Calculations on CaLaNiN in Cmcm (element: Ni) with r²SCAN, initial state alone yield a mean initial-state estimate of the Ni 2p3/2 binding energy of 852.10 eV and a range of the initial-state estimates of Ni 2p3/2 over the sites of 0.00 eV.